First-principles data

Stillinger-Weber (force field) gives ZnSe (biaxially strained by -1% in the (111) plane) an energy relative to the unstrained structure of 1.552 meV atom⁻¹ and a half-trace of the in-plane stress tensor (compression negative) of -1.097 GPa.
r²SCAN gives B1 PbS (biaxially strained by +1.5% in the (111) plane) an energy relative to the unstrained structure of 2.968 meV atom⁻¹ and a half-trace of the in-plane stress tensor (compression negative) of 1.213 GPa.
PET-OMat-S (machine-learned potential) predicts that MgZnO2 [P4/mmm] (+2.4% biaxial strain in the (001) plane, other dimensions held) has an energy relative to the unstrained structure of 11.37 meV atom⁻¹ and a half-trace of the in-plane stress tensor (compression negative) of 7.262 GPa.
PET-MAD-S 1.6 (machine-learned potential) predicts that δ′-NbN (biaxially strained by -2.4% in the (0001) plane) has an energy relative to the unstrained structure of 25.99 meV atom⁻¹ and a half-trace of the in-plane stress tensor (compression negative) of -17.55 GPa.
Stillinger-Weber (force field) predicts that zinc blende ZnS (+3% biaxial (001) strain at constant perpendicular cell length) has an energy relative to the unstrained structure of 16.61 meV atom⁻¹ and a half-trace of the in-plane stress tensor (compression negative) of 4.347 GPa.
r²SCAN predicts that tetragonal Hf2Ge [I4/mcm, No. 140] (biaxially strained by -1.2% in the (001) plane) has an energy relative to the unstrained structure of 5.499 meV atom⁻¹ and a half-trace of the in-plane stress tensor (compression negative) of -3.898 GPa.
Tersoff (force field) gives cubic ZnO [F-43m, No. 216] (biaxially strained by +1% in the (001) plane) an energy relative to the unstrained structure of 1.042 meV atom⁻¹ and a half-trace of the in-plane stress tensor (compression negative) of 1.300 GPa.
PET-MAD-S 1.6 (machine-learned potential) predicts that Al (+1.5% biaxial (001) strain at constant perpendicular cell length) has an energy relative to the unstrained structure of 3.810 meV atom⁻¹ and a half-trace of the in-plane stress tensor (compression negative) of 2.498 GPa.
GGA-PBE gives InN (biaxially strained by -3% in the (0001) plane) an energy relative to the unstrained structure of 23.71 meV atom⁻¹ and a half-trace of the in-plane stress tensor (compression negative) of -7.929 GPa.
PET-OMat-S (machine-learned potential) gives trigonal GaAlP2 [P3m1, No. 156] (ε = +2% along [0001], all other strain components zero) an energy relative to the unstrained structure of 4.305 meV atom⁻¹ and a σ (uniaxial, tension positive) of 3.266 GPa.
PET-OMat-S (machine-learned potential) gives KTaO3 [Pm-3m] (+2.4% biaxial strain in the (001) plane) an energy relative to the unstrained structure of 19.72 meV atom⁻¹ and a half-trace of the in-plane stress tensor (compression negative) of 9.505 GPa.
GGA-PBEsol gives Mg3Sb2 [P-3m1] (-1.5% biaxial strain in the (0001) plane) an energy relative to the unstrained structure of 3.880 meV atom⁻¹ and a half-trace of the in-plane stress tensor (compression negative) of -1.634 GPa.
GFN1-xTB (tight binding) gives GaAs (biaxially strained by -3% in the (001) plane) an energy relative to the unstrained structure of 12.02 meV atom⁻¹ and a half-trace of the in-plane stress tensor (compression negative) of -2.803 GPa.
LAK gives AlAs (ε = +2.25% along [111], all other strain components zero) an energy relative to the unstrained structure of 5.569 meV atom⁻¹ and a σ (uniaxial, tension positive) of 3.336 GPa.
GGA-PBE predicts that tetragonal InGaN2 [P-4m2, No. 115] (+2% biaxial (110) strain at constant perpendicular cell length) has an energy relative to the unstrained structure of 9.758 meV atom⁻¹ and a half-trace of the in-plane stress tensor (compression negative) of 5.696 GPa.
PET-MAD-S 1.6 (machine-learned potential) predicts that In [I4/mmm] (+4.5% shear strain between [001] and [100]) has an energy relative to the unstrained structure of 0.573 meV atom⁻¹ and a stress in shear of 0.168 GPa.